DFT results

* ordered GeS<sub>0.125</sub>Se<sub>0.875</sub> (Cm), under biaxial strain of +2.4% in the (001) plane, other dimensions fixed: HSE06@PBE calculated E<sub>g</sub> (direct) 1.580 eV
* SnSi5C6 (Cm), +1.5% uniaxial strain along [001], other dimensions held: PBE calculated E<sub>g</sub> (direct) 2.371 eV
* Hf2Si3C5 (P3m1): HSE06@PBE calculated E<sub>g</sub> (direct) 2.110 eV
* ordered AlP<sub>0.5</sub>Sb<sub>0.5</sub> (P-4m2): B3LYP calculated E<sub>g</sub> (direct) 1.897 eV
* calcium metagermanate perovskite (Pnma): HSE06 calculated E<sub>g</sub> (direct) 3.894 eV
* HfSSe (P3m1), +1.5% (0001) biaxial strain: GW (G₀W₀@LDA) calculated E<sub>g</sub> (direct) 2.388 eV
* alpha-lithium metaaluminate, +1.6% [1-100] uniaxial strain: RPBE calculated E<sub>g</sub> (direct) 6.165 eV
* beta-trisilicon tetranitride, starting from the P63/m structure: PBE0@PBE calculated E<sub>g</sub> (direct) 6.744 eV [measured: Si3N4 (γ, spinel, Fd-3m): band gap = 5.05 eV (direct)]
* Sn3Ge4Te7 (C2/m), +1.5% biaxial strain in the (010) plane: revTPSS (remark: doubtful: the gap is so narrow that the bands may be crossed or inverted) calculated E<sub>g</sub> (direct) 0.083 eV
* BiSbSTe2 (R3m): PBE+D3(BJ) calculated E<sub>g</sub> (direct) 0.177 eV
* W2SSe3 (P3m1), -0.75% biaxial strain in the (0001) plane: GW (G₀W₀@PBE) (remark: doubtful) calculated E<sub>g</sub> (direct) 1.879 eV
* MgSiO<sub>3</sub> (magnesium metasilicate) (R3m): PBE calculated E<sub>g</sub> (direct) 0.431 eV [measured: MgSiO3 (enstatite, Pbca): band gap = 8.8 eV (300 K, normal-incidence specular reflectance)]